MS-B86bl gives Zr3Co (space group Cmcm) (+2.25% shear strain between [010] and [001]) a density of states within about 0.2 eV of the Fermi energy of 1.218 states/eV per atom.